reaction Ru(Me-amd)2(CO)2* → Ru(Me-amd)2(CO)* + CO* on Ru(0001) precovered with 5.0 H per nm², 1.59 nm² cell, Me-amd: N,N'-dimethylacetamidinate by harmonic transition-state theory on optB88-vdW//rev-vdW-DF2 (remark: the same calculation in rev-vdW-DF2 missed its lab check on clean surfaces' barriers; the search may have missed a lower arrangement of the layer; may be too fast, as any rise to the separated fragments isn't counted) => log10 of the forward rate coefficient in s⁻¹ at 200 °C 6.3, log10 of the forward rate coefficient in s⁻¹ at 300 °C 7.3, log10 of the forward rate coefficient in s⁻¹ at 400 °C 8.1, log10 of the reactive sticking probability at 300 °C, assuming no blocking by the layer 0.0
MoO2Cl2(ads) → MoO2Cl(ads) + Cl(ads) on Mo(110) at a Zn precoverage of 14.3 nm⁻², in-plane cell area 1.12 nm² by harmonic transition-state theory on r2SCAN+rVV10//rev-vdW-DF2 (remark: the same calculation in rev-vdW-DF2 missed its lab check on clean surfaces' barriers; may be too fast, as any rise to the separated fragments isn't counted) => log10 of the forward rate coefficient in s⁻¹ at 200 °C 10.9, log10 of the forward rate coefficient in s⁻¹ at 300 °C 11.2, log10 of the forward rate coefficient in s⁻¹ at 400 °C 11.5, log10 of the reactive sticking probability at 300 °C 0.0